First-principles data

* Li6MgHf4Ir4Sn5 (I-4): DFT (r2SCAN) energy of formation -0.59 eV per atom
* YCo4Sn3Sb9 (R3): DFT (r2SCAN) energy of formation -0.19 eV per atom
* GeNBr (Pca2_1): DFT (r2SCAN) energy of formation -0.36 eV per atom
* Pb2HfTiO6 (P4mm): DFT (r2SCAN) energy of formation -2.65 eV per atom
* PbCuOSe (P4/nmm): DFT (r2SCAN) energy of formation -0.70 eV per atom
* ScRuNOF6 (Ima2): optB86b-vdW energy of formation -2.41 eV per atom
* K2LiVO4 (P2_1): DFT (r2SCAN) energy of formation -2.44 eV per atom
* Co2Si3Te3 (R-3): DFT (r2SCAN) energy of formation -0.12 eV per atom
* KBa5Ru2H12OF (P4/m): DFT (r2SCAN) energy of formation -1.01 eV per atom
* TlSbO2 (C2/c): DFT (r2SCAN) energy of formation -1.19 eV per atom
* Ag2InAlTe4 (I-4): r²SCAN+rVV10 energy of formation -0.36 eV per atom
* lithium hexafluorostannate (P-31m): DFT (r2SCAN) energy of formation -2.99 eV per atom
* Cu2GaAlO4 (R-3m): DFT (r2SCAN) energy of formation -1.89 eV per atom
* Bi6TaO12 (R-3): r²SCAN+rVV10 energy of formation -1.64 eV per atom
* HfSn2S6 (P-31m): HSE06+D3 energy of formation -0.87 eV per atom
* Ba2AuAs (Fm-3m): r²SCAN+rVV10 energy of formation -1.14 eV per atom
* FePt2ScO6 (Cccm): r²SCAN+U energy of formation -1.72 eV per atom
* Li3LaTi2Ta2O12 (Pn-3): hybrid DFT (HSE06) energy of formation -2.98 eV per atom
* Ti4P3S (P63/mmc): DFT (r2SCAN) energy of formation -1.36 eV per atom
* TiOsIr2 (P4/mmm): DFT (r2SCAN) energy of formation -0.57 eV per atom
* Ta2O3F3 (Pmmm): DFT (r2SCAN) energy of formation -3.14 eV per atom
* Ca3Ta2Nb2O8F2 (P2_1/m): DFT (r2SCAN) energy of formation -3.15 eV per atom
* Y15Bi4Mg5AsSe15 (P4/mmm): r²SCAN+rVV10 energy of formation -1.60 eV per atom
* CdIn2GeP4 (I-42m): hybrid DFT (HSE06) energy of formation -0.24 eV per atom